First-principles data

At the DFT (r2SCAN) level, H_i at the a-SiO₂/a-InGaZnO₄ interface (model no. 2) (site in a-InGaZnO₄ at 5.0 Å from interface no. 1, bound to 1 O in the +1 state and to 2 In in the -1 state) (remark: one site in one model; shallow levels aren't counted) shows a stable defect charge from VBM to CBM of amorphous InGaZnO₄ of 1 e.
According to HISS, interstitial H near the interface of amorphous Al2O3 on amorphous InGaZnO4 (2.1 Å into the amorphous InGaZnO4 from interface 1, bonded to 1 O at charge +1, bonded to 1 Zn at charge -1) (remark: one site in one model; shallow levels aren't counted) has a stable defect charge from VBM to CBM of amorphous InGaZnO₄ of 1 e.
At the DFT (r2SCAN) level, interstitial H near the interface of amorphous HfO2 on amorphous InGaZnO4 (0.3 Å into the amorphous HfO2 from interface 1, bonded to 1 O at charge +1, bonded to 1 In + 1 Zn at charge -1) (remark: one site in one model; shallow levels aren't counted) shows a stable defect charge from VBM to CBM of amorphous InGaZnO₄ of 1 e.